DFT results

Within WC, the (010) surface of HfNbC2 [Pmmn] (4.6 Å film) is found to have an average DOS within approximately ±0.2 eV of the Fermi level of 0.410 states/eV per atom.

Within PBE+D3(BJ), LiTi₃S₆ [P-3m1, no. 164] is found to have a unit-cell parameter a of 3.364 angstrom and a cell length c of 17.15 angstrom.